Computed values

Calculations on a two-dimensional crystal of Ge1 Hf2 O6 Sn1 (ε_biax = +1.5% in plane) with r2SCAN meta-GGA (remark: doubtful) yield a VBM depth below vacuum of 6.17 eV.
Calculations on a sheet of Bi2S3 with r2SCAN+D3(BJ) yield a VBM depth below vacuum of 6.63 eV.
Calculations on a two-dimensional crystal of Ga1 In1 Se2 with DFT (PBE) (remark: doubtful) yield a VBM depth below vacuum of 5.82 eV.
Calculations on a sheet of ZrSSe with r2SCAN meta-GGA (remark: doubtful) yield a VBM depth below vacuum of 6.21 eV.
Calculations on a two-dimensional crystal of Bi2 Pb1 Se4 with HSE06@PBE yield a VBM depth below vacuum of 6.24 eV.
Calculations on a sheet of SnGeBi4Te8 with HSE06@PBE yield a VBM depth below vacuum of 5.14 eV.
With r2SCAN meta-GGA, we obtain for a sheet of Ga4Se3S (remark: doubtful) a VBM depth below vacuum of 6.17 eV.
With DFT (PBEsol), we obtain for a two-dimensional crystal of Bi1 Sb1 Sn1 Te4 (ε_biax = +3% in plane) a VBM depth below vacuum of 5.21 eV.